DFT results

Q: What does r2SCAN+rVV10 give for a neutral Mo antisite on the I site (Mo_{I}) (site 2 of 4) in MoI3 in Pmmn, orthorhombic (simulation box of 32 atoms)?
A: The avg. 1NN radial relaxation around the defect (+ outward, − inward) is -0.622 Å and the largest host-atom relaxation distance is 0.989 Å.